r2SCAN predicts that monoclinic Mo2NbO8W (space group No. 10) has a computed band gap of 0.00 eV.